Calculated properties

Sc4PdNi3 in R-3m, (10-10) surface, 5.2 Å film
functional: GGA-PBEsol
surface energy γ: 1.58 J/m²

In3RhCa2 in P6_3/mmc, (10-10) surface, 10.2 Å film
functional: HSE
remark: doubtful: it includes the strain energy of another functional's geometry
surface energy γ: 0.75 J/m²

Ir8In in I4/mmm, (100) surface, 8.2 Å film
functional: LDA
remark: doubtful: it includes the strain energy of another functional's geometry
surface energy γ: 3.58 J/m²

Rb3BAs2 in C2/c, (110) surface, 13.0 Å film
functional: r²SCAN+D4+SOC
remark: doubtful: it includes the strain energy of another functional's geometry
surface energy γ: 0.26 J/m²

yttrium(III) selenide (Y2Se3) in R-3c, (10-11) surface, 8.8 Å film
functional: MACE-MPA-0 (machine-learned potential)
surface energy γ: 0.25 J/m²

Sn2Al3FeY3 in P-62m, (10-10) surface, 18.6 Å film
functional: PET-OMat-S (machine-learned potential)
surface energy γ: 0.90 J/m²

ZrSc4N4 in I4/m, (101) surface, 11.4 Å film
functional: GGA-PBEsol
surface energy γ: 2.04 J/m²

IrKSe2 in R-3m, (11-20) surface, 9.7 Å film
functional: r²SCAN
surface energy γ: 0.82 J/m²

In4PdY5 in P4/mmm, (101) surface, 10.3 Å film
functional: HSEsol
remark: doubtful: it includes the strain energy of another functional's geometry
surface energy γ: 1.25 J/m²

RhLaMgSi2 in I-4m2, (100) surface, 10.3 Å film
functional: GGA-PBEsol
surface energy γ: 1.53 J/m²

GaCu3Ca2 in P6_3/mmc, (10-10) surface, 4.6 Å film
functional: PET-MAD-S 1.6 (machine-learned potential)
surface energy γ: 0.79 J/m²

Mo3Ti in Immm, (010) surface, 8.8 Å film
functional: r²SCAN
surface energy γ: 2.78 J/m²